We ran B1WC on C10H12N2 (P-1) and found that its calculated energy gap is 3.98 eV.
When MgZnSiAl2 (I4mm) (+3% axial strain in the [110] direction) is calculated with HSE06, the calculated energy gap is 0.00 eV.
When ordered TiVSi0.5Ge0.5 (I4mm) (cell parameters taken from Hf2V2SiGe) is calculated with r2SCAN, the D(E) averaged from about 0.2 eV below to about 0.2 eV above E_F is 0.584 states/eV per atom.
When ErZrBi intermetallic (P4/nmm) (under 1.5 GPa) is calculated with PBEsol, the unit-cell parameter a is 4.372 Å, the lattice constant c is 8.103 Å, the density is 10.03 g/cc, the average nearest-neighbor distance ⟨d_NN⟩ is 3.107 Å, the shortest Er–neighbor distance in the first coordination shell is 3.135 Å and the d_max from Er to its first coordination shell is 3.485 Å.
When Ruddlesden-Popper Ba2SnO4 (I4/mmm) (at 3 GPa) is calculated with HSE06, the calculated energy gap is 4.63 eV.
We ran r2SCAN+rVV10 on NbSn2S3Se3 (R3) (at 4 GPa) and found that its reflectance at 589 nm is 32.11 %, its refractive index at a wavelength of 589 nm is 3.092, its k at 589 nm is 1.214, its refractive index at a wavelength of 193 nm is 1.892 and its k at 193 nm is 2.367.
When CsLaSeTe (R3m) is calculated with BLYP, the bulk modulus B is 24 GPa.
When copper gallium bromide (CuGaBr4) (I-4) is calculated with r2SCAN-L (remark: doubtful: it relaxed to a cell whose proportions differ from the given one's by over 8%), the calculated lowest direct band-gap energy E_dir is 1.874 eV.
We ran HSE06+D3 on scandium indium telluride (ScInTe3) (Cmc21) (-4.5% axial strain in the [100] direction) and found that its calculated energy gap is 0.90 eV.
When ordered Ge0.4Si0.6 (Imma) (-1% isotropic strain within the (010) plane) is calculated with PBEsol, the E(ε) − E(0) is 2.597 meV/atom and the ⟨σ_∥⟩ (tension positive) is -1.929 GPa.
We ran r2SCAN on vanadium tungsten silicide (V2WSi6) (C222) (-1% axial strain in the [001] direction) and found that its d_max from W to its first coordination shell is 2.664 Å and its mean transverse strain ε_trans is 0.211 %.
We ran PBEsol on Cd2K2STeSe (Cm) (+1.5% biaxial (001) strain at constant perpendicular cell length) and found that its calculated lowest direct band-gap energy E_dir is 1.282 eV.
We ran BEEF-vdW on ordered AsSbS1.5Te1.5 (P2/m) and found that its formation energy from the elements is -0.03 eV/atom.
When BiZnMgSbN4 (Pc) is calculated with r2SCAN, the median photon energy of the optical transitions is 4.785 eV.
When TaGeBi (P4/nmm) is calculated with LDA (remark: doubtful: it includes the strain energy of another functional's geometry), the formation energy from the elements is -0.04 eV/atom.
We ran LAK on copper cadmium aluminum telluride (CuCd2AlTe4) (I-42m) (remark: doubtful: it includes the strain energy of another functional's geometry) and found that its formation energy from the elements is -0.49 eV/atom.